Computed values

hexagonal perovskite Ba5Ta4O15 by DFT-r2SCAN => mean onsite force constant of the barium atoms 113 N/m, mean onsite force constant of the tantalum atoms 545 N/m, mean onsite force constant of the oxygen atoms 198 N/m
LaIn2 [Imma] by DFT-r2SCAN => mean onsite force constant of the lanthanum atoms 72 N/m, mean onsite force constant of the indium atoms 73 N/m
W7Mo [R-3m] by DFT-r2SCAN => mean onsite force constant of the tungsten atoms 296 N/m, mean onsite force constant of the molybdenum atoms 275 N/m
PdIr2F9 [P321] by DFT-r2SCAN => mean onsite force constant of the palladium atoms 126 N/m, mean onsite force constant of the iridium atoms 693 N/m, mean onsite force constant of the fluorine atoms 148 N/m
Sc8Te [P-62m] by DFT-r2SCAN => mean onsite force constant of the scandium atoms 85 N/m, mean onsite force constant of the tellurium atoms 109 N/m
PbZrO3 (lead zirconate) [Cm] by DFT-r2SCAN => mean onsite force constant of the lead atoms 95 N/m, mean onsite force constant of the zirconium atoms 329 N/m, mean onsite force constant of the oxygen atoms 156 N/m
BiIn2RuO8 [Cmmm] by DFT-r2SCAN => mean onsite force constant of the bismuth atoms 357 N/m, mean onsite force constant of the indium atoms 247 N/m, mean onsite force constant of the ruthenium atoms 565 N/m, mean onsite force constant of the oxygen atoms 194 N/m
NiMnF6 [R-3] by r2SCAN+U => mean onsite force constant of the nickel atoms 220 N/m, mean onsite force constant of the manganese atoms 632 N/m, mean onsite force constant of the fluorine atoms 157 N/m
Cs4HF3 [Pm-3m] by r2SCAN+rVV10 => mean onsite force constant of the cesium atoms 33 N/m, mean onsite force constant of the hydrogen atoms 26 N/m, mean onsite force constant of the fluorine atoms 27 N/m
SrPd(PO4)2 [C2/c] by DFT-r2SCAN => mean onsite force constant of the strontium atoms 91 N/m, mean onsite force constant of the palladium atoms 622 N/m, mean onsite force constant of the phosphorus atoms 936 N/m, mean onsite force constant of the oxygen atoms 342 N/m
NaLi3GeO4 [I41/a] by DFT-r2SCAN => mean onsite force constant of the sodium atoms 40 N/m, mean onsite force constant of the lithium atoms 85 N/m, mean onsite force constant of the germanium atoms 620 N/m, mean onsite force constant of the oxygen atoms 225 N/m
ZnMo2O4 [Fd-3m] by r2SCAN+U => mean onsite force constant of the zinc atoms 151 N/m, mean onsite force constant of the molybdenum atoms 360 N/m, mean onsite force constant of the oxygen atoms 211 N/m
BiMn3(BO3)4 [C2] by r2SCAN+U => mean onsite force constant of the bismuth atoms 163 N/m, mean onsite force constant of the manganese atoms 322 N/m, mean onsite force constant of the boron atoms 592 N/m, mean onsite force constant of the oxygen atoms 327 N/m
SrCo3(P2O7)2 [P21/c] by r2SCAN+U => mean onsite force constant of the strontium atoms 91 N/m, mean onsite force constant of the cobalt atoms 161 N/m, mean onsite force constant of the phosphorus atoms 1014 N/m, mean onsite force constant of the oxygen atoms 359 N/m
Li2PaWO6 [P-1] by DFT-r2SCAN => mean onsite force constant of the lithium atoms 58 N/m, mean onsite force constant of the protactinium atoms 374 N/m, mean onsite force constant of the tungsten atoms 476 N/m, mean onsite force constant of the oxygen atoms 159 N/m
MnSc2S4 [Fd-3m] by DFT-r2SCAN => mean onsite force constant of the manganese atoms 102 N/m, mean onsite force constant of the scandium atoms 136 N/m, mean onsite force constant of the sulfur atoms 120 N/m
AlTaO4 (aluminum tantalate) [I41/a] by DFT-r2SCAN => mean onsite force constant of the aluminum atoms 371 N/m, mean onsite force constant of the tantalum atoms 502 N/m, mean onsite force constant of the oxygen atoms 292 N/m
CoTiF6 [R-3] by r2SCAN+U => mean onsite force constant of the cobalt atoms 200 N/m, mean onsite force constant of the titanium atoms 487 N/m, mean onsite force constant of the fluorine atoms 134 N/m
chalcopyrite CuBSe2 [I-42d] by DFT-r2SCAN => mean onsite force constant of the copper atoms 81 N/m, mean onsite force constant of the boron atoms 181 N/m, mean onsite force constant of the selenium atoms 201 N/m
Mg3Ni5O8 [R-3m] by r2SCAN+U => mean onsite force constant of the magnesium atoms 180 N/m, mean onsite force constant of the nickel atoms 204 N/m, mean onsite force constant of the oxygen atoms 184 N/m
SiTe2 (silicon ditelluride) [I-42d] by r2SCAN+rVV10 => mean onsite force constant of the silicon atoms 184 N/m, mean onsite force constant of the tellurium atoms 109 N/m
Ca3Al2P4 [C2/c] by DFT-r2SCAN => mean onsite force constant of the calcium atoms 75 N/m, mean onsite force constant of the aluminum atoms 164 N/m, mean onsite force constant of the phosphorus atoms 138 N/m
In4Sb2S9 [P-3c1] by DFT-r2SCAN => mean onsite force constant of the indium atoms 102 N/m, mean onsite force constant of the antimony atoms 93 N/m, mean onsite force constant of the sulfur atoms 93 N/m
YZrN2 [R-3m] by DFT-r2SCAN => mean onsite force constant of the yttrium atoms 219 N/m, mean onsite force constant of the zirconium atoms 215 N/m, mean onsite force constant of the nitrogen atoms 169 N/m
3R-molybdenum disulfide [R3m] by r2SCAN+rVV10 => mean onsite force constant of the molybdenum atoms 420 N/m, mean onsite force constant of the sulfur atoms 210 N/m
Ba(BrO3)2 (barium bromate) [Fdd2] by DFT-r2SCAN => mean onsite force constant of the barium atoms 87 N/m, mean onsite force constant of the bromine atoms 655 N/m, mean onsite force constant of the oxygen atoms 221 N/m
Ba2MnZn2As2O2 [I4/mmm] by DFT-r2SCAN => mean onsite force constant of the barium atoms 94 N/m, mean onsite force constant of the manganese atoms 124 N/m, mean onsite force constant of the zinc atoms 71 N/m, mean onsite force constant of the arsenic atoms 111 N/m, mean onsite force constant of the oxygen atoms 86 N/m
MgRu2O6 [P321] by DFT-r2SCAN => mean onsite force constant of the magnesium atoms 206 N/m, mean onsite force constant of the ruthenium atoms 454 N/m, mean onsite force constant of the oxygen atoms 218 N/m
EuPtSi [P213] by DFT-r2SCAN => mean onsite force constant of the europium atoms 64 N/m, mean onsite force constant of the platinum atoms 185 N/m, mean onsite force constant of the silicon atoms 183 N/m
Ca2AgRuO6 [R3] by DFT-r2SCAN => mean onsite force constant of the silver atoms 177 N/m, mean onsite force constant of the calcium atoms 120 N/m, mean onsite force constant of the ruthenium atoms 465 N/m, mean onsite force constant of the oxygen atoms 158 N/m
AgMg2GaTe4 [I-42m] by r2SCAN+rVV10 => mean onsite force constant of the silver atoms 46 N/m, mean onsite force constant of the magnesium atoms 83 N/m, mean onsite force constant of the gallium atoms 127 N/m, mean onsite force constant of the tellurium atoms 107 N/m
SrLa2ZrO6 [R3] by DFT-r2SCAN => mean onsite force constant of the strontium atoms 147 N/m, mean onsite force constant of the lanthanum atoms 188 N/m, mean onsite force constant of the zirconium atoms 340 N/m, mean onsite force constant of the oxygen atoms 139 N/m